First-principles data

PBE run on Ta3Mo2VC6 [Pm], -4.5% biaxial strain in the (100) plane, other dimensions held finished: calculated band gap E_g = 0.00 eV
MACE-MPA-0 (machine-learned potential) run on Cs2AgScF6 [Fm-3m] finished: polycrystalline P-wave velocity = 2.890 km s⁻¹, aggregate shear-wave velocity V_S = 1.079 km s⁻¹, Debye temperature (elastic) = 136.4 K
PBE+D3(BJ) run on NbW3S8 [Pmm2] finished: a = 3.191 angstrom, b-axis lattice constant = 11.98 angstrom, unit cell dimension c = 5.533 angstrom, crystal density = 7.074 g/cm³, mean NN distance = 2.413 angstrom, shortest S–neighbor distance in the first coordination shell = 2.404 angstrom
LDA run on PtGe3Se3Te [P4/mmm], +2% uniaxial strain along [110], other dimensions held (remark: doubtful) finished: DOS within ~0.2 eV of E_F = 0.259 states/eV per atom
PBEsol run on HfZrNiAl [F-43m] finished: a = 6.467 angstrom, crystal density = 8.729 g/cm³, mean NN distance = 2.800 angstrom
r2SCAN+rVV10 run on ordered Sn0.5Si0.5O2 [I4_1md], +2.4% biaxial strain in the (001) plane finished: orientationally averaged effective hole mass (harmonic average) = 1.521 m_e
PBE run on ordered Mg0.25Zn0.75O [P3m1] finished: mean atomic volume = 12.3 A^3/atom
LDA (VWN) run on zeta-CrZn13 finished: DOS within ~0.4 eV of E_F = 0.327 states/eV per atom
LDA run on Bi3Sb [Pm], +0.75% uniaxial strain along [001] finished: mean atomic volume = 33.3 A^3/atom
HSE06@PBE run on ordered RuGe0.75Si0.25 [R3], +2% biaxial strain in the (0001) plane (remark: doubtful: the k-points may have missed a band edge, or a crossing of bands) finished: calculated band gap E_g = 0.20 eV
Stillinger-Weber (force field) run on Cd5Zn3SSe7 [R3m] finished: softest optical mode frequency at q = 0 (negative if unstable) = 25.93 cm^-1
SCAN run on Ag [R-3m] (remark: doubtful) finished: average band velocity magnitude at E_F = 13.55 10⁵ m/s